r2SCAN+U run on Li4ZnP2O8 [P21/c] finished: elastic shear modulus = 37 GPa, modulus of elasticity in tension = 93 GPa
r2SCAN run on BeZn4S5 [I-4m2] finished: elastic shear modulus = 40 GPa, modulus of elasticity in tension = 103 GPa
r2SCAN run on Zr2HfC3 [Immm] finished: elastic shear modulus = 179.3 GPa, modulus of elasticity in tension = 429 GPa
r2SCAN run on Ru2Mo [Cmcm] finished: elastic shear modulus = 150 GPa, modulus of elasticity in tension = 388 GPa
r2SCAN run on Ga2Na2GeS6 [Fdd2] finished: elastic shear modulus = 10 GPa, modulus of elasticity in tension = 27 GPa
r2SCAN run on BiPd [P63/mmc] finished: elastic shear modulus = 26 GPa, modulus of elasticity in tension = 72 GPa
r2SCAN+rVV10 run on LaZnGeH [P3m1] finished: elastic shear modulus = 66 GPa, modulus of elasticity in tension = 156 GPa
r2SCAN run on RuNiEr [Imma] finished: elastic shear modulus = 53 GPa, modulus of elasticity in tension = 144 GPa
r2SCAN+U run on VZrO4 [C2/m] finished: elastic shear modulus = 49 GPa, modulus of elasticity in tension = 131 GPa
r2SCAN run on K2TbCl5 [Pnma] finished: elastic shear modulus = 13 GPa, modulus of elasticity in tension = 32 GPa
r2SCAN+U run on V3K3O8 [P-3m1] finished: elastic shear modulus = 36 GPa, modulus of elasticity in tension = 90 GPa
r2SCAN run on Zr10C9 [C2/c] finished: elastic shear modulus = 158 GPa, modulus of elasticity in tension = 377 GPa